DFT results

Hg2STe (P-4m2) was studied in HSE06 (remark: doubtful: it includes the strain energy of another functional's geometry), where its energy of mixing from HgTe and HgS in the F-43m structure equals 32.86 meV/atom.